Simulation summary

[r2SCAN] Hf3IrPdIn3 [P-6], +1% biaxial strain in the (11-20) plane (remark: doubtful): elastic strain energy = 2.418 meV/atom